Formula; Space group; Functional; Formation energy from the elements [eV atom⁻¹]
CuAl3; C2/m; PET-MAD-S 1.6 (machine-learned potential); -0.1
Cu2AuSn2; P3m1, No. 156; PBEsol; 0.0
CuCdAlS3; Cm; r²SCAN+SOC; -0.9
ordered Hf0.5Ti0.5CoW; Imm2, No. 44; r2SCAN; 0.0
Mo3Ag; P2/m, No. 10; r2SCAN; 0.4
Ta2HfW5; Pmm2; HSE06; 0.2
Na3LiCl3Br; P4/mmm; r2SCAN; -2.0
ordered V2In0.5Ga0.5; C2/m, No. 12; optB88-vdW; 0.0
LuSc2N; R-3m, No. 166; PBEsol; -1.0
CaHgO2; P63/mmc, No. 194; MS0; -1.9
Ta2VC3; P-3m1; PBEsol; -0.6
Sc3Au2Cu; P4/mmm, No. 123; PBEsol; -0.6